O-site N dopant in a-InGaZnO4, oxygen position formerly bound to one gallium (1.91 Å) and three indium atoms (2.14, 2.26, 2.33 Å) | HSE06 (relaxed in HSE06) (remark: a learned potential made the glass; not checked against measurements, and a related check on crystals missed; one site in one model) | effective electron correlation energy (U): 0.44 eV